| Formula | System | Method | Remark | Result |
|---|---|---|---|---|
| amorphous 1:2:1 indium-gallium-zinc oxide | metal atom (of those within 4 Å) whose 1s level changes most at interstitial H (charge +1) | r2SCAN ΔSCF | not checked against measurements; a learned potential made the glass; without the cell's charged background, about 0.2 eV higher per unit of positive charge; some sites include a lasting rearrangement of the glass | In 3d CLS (min. of 10 In sites, site BE minus average In BE in the defect-free film) 0.04 eV; highest In 3d core-level shift among 10 In sites, relative to the mean In 3d binding energy of the defect-free film 1.00 eV; ΔE_B(In 3d) relative to the In average in the defect-free film (mean of the 4 sites coordinated to 5 O) 0.65 eV; ΔE_B(In 3d) relative to the In average in the defect-free film (mean of the 5 sites coordinated to 6 O) 0.18 eV; avg. ΔBE(Zn 2p) (13 Zn sites, vs. mean Zn BE of the defect-free film) 0.28 eV; Zn 2p CLS (min. of 13 Zn sites, site BE minus average Zn BE in the defect-free film) -0.37 eV |
| amorphous 4:1:1 indium-gallium-zinc oxide | In atom (neighbours O at 2.09, 2.09, 2.13, 2.15, 2.29 and 2.48 Å; nearest metal Zn at 2.98 Å; 3.23 Å from the defect) at interstitial H (charge +1; as a hydroxyl; nearest metals In at 2.7 Å, Zn at 2.7 Å, Zn at 2.8 Å, In at 2.8 Å and In at 2.9 Å) | r2SCAN ΔSCF | not checked against measurements; a learned potential made the glass; without the cell's charged background, about 0.2 eV higher per unit of positive charge | E_B(In 3d) − ⟨E_B(In 3d, defect-free film)⟩ -0.03 eV |
| amorphous In-Zn-O with In:Zn = 2:1 | In atom (neighbours O at 2.16, 2.23, 2.23, 2.27 and 2.31 Å; H at 1.86 Å; nearest metal Zn at 3.19 Å; 1.86 Å from the defect) at an O vacancy holding two H (charge +2; as one H on metal and a hydroxyl; the missing O was bonded to 2 In and 2 Zn; nearest metals Zn at 2.2 Å, In at 2.2 Å, Zn at 2.3 Å, In at 2.6 Å and In at 2.9 Å) | HSE06 ΔSCF on r2SCAN geometries | not checked against measurements; a learned potential made the glass; includes a lasting rearrangement of the glass; without the cell's charged background, about 0.2 eV higher per unit of positive charge | E_B(In 3d) − ⟨E_B(In 3d, defect-free film)⟩ -0.17 eV |
| zinc-blende indium(III) phosphide | bismuth on the indium site (Bi_{In}), charge +2, atom: In with 4 P at 2.54 to 2.62 Å, 4.2 Å from the defect | PBEsol ΔSCF on r2SCAN geometries | such values missed their lab check, which had only other elements; one k-point can split like atoms by about 0.3 eV | In 3d core-level shift relative to the perfect crystal 0.50 eV |
| amorphous 5:1:3 indium-gallium-zinc oxide | In atom (with a share of the trapped electrons; neighbours O at 2.11, 2.19, 2.20 and 2.22 Å; nearest metal In at 2.96 Å; 1.9 Å from the defect) at an O vacancy (charge 0; the missing O was bonded to 4 In; nearest metals In at 1.8 Å, In at 1.9 Å, In at 1.9 Å, In at 3.6 Å and In at 3.7 Å) | LAK ΔSCF on r2SCAN geometries | not checked against measurements; a learned potential made the glass | E_B(In 3d) − ⟨E_B(In 3d, defect-free film)⟩ -0.16 eV |
| amorphous 3:2:1 indium-gallium-zinc oxide | In atom (neighbours O at 2.05, 2.11, 2.11, 2.13 and 2.28 Å; nearest metal Ga at 2.84 Å; 2.27 Å from the defect) at an O vacancy (charge +2; the missing O was bonded to 1 In, 2 Ga and 1 Zn; nearest metals In at 2.3 Å, Ga at 2.3 Å, Ga at 2.4 Å, Zn at 2.9 Å and Ga at 3.0 Å) | r2SCAN ΔSCF | not checked against measurements; a learned potential made the glass; without the cell's charged background, about 0.2 eV higher per unit of positive charge | E_B(In 3d) − ⟨E_B(In 3d, defect-free film)⟩ 0.50 eV |
| amorphous In-Zn-O with In:Zn = 1:2 | In atom (with a share of the trapped electrons; neighbours O at 2.14, 2.22, 2.24 and 2.46 Å; nearest metal Zn at 2.69 Å; 2.37 Å from the defect) at an O vacancy (charge 0; the missing O was bonded to 1 In and 3 Zn; nearest metals Zn at 1.7 Å, In at 2.4 Å, Zn at 2.4 Å, Zn at 2.7 Å and Zn at 3.0 Å) | LAK ΔSCF on r2SCAN geometries | not checked against measurements; a learned potential made the glass | E_B(In 3d) − ⟨E_B(In 3d, defect-free film)⟩ 0.04 eV |
| amorphous 3:1:1 indium-gallium-zinc oxide | In atom (with a share of the trapped electrons; neighbours O at 2.09, 2.12 and 2.22 Å; nearest metal Ga at 2.74 Å; 1.74 Å from the defect) at an O vacancy with one H 3.6 Å away (charge -1; as H on metal; the missing O was bonded to 3 In; the metals nearest to the vacant site are Ga at 1.7 Å, In at 1.7 Å, In at 2.3 Å, In at 3.1 Å and In at 3.1 Å) | LAK ΔSCF on r2SCAN geometries | not checked against measurements; a learned potential made the glass; it may ionize in a larger cell; metals trap two of the electrons, and in HSE06 such forms are almost never as stable as charge +1; without the cell's charged background, about 0.2 eV higher per unit of positive charge | E_B(In 3d) − ⟨E_B(In 3d, defect-free film)⟩ -0.37 eV |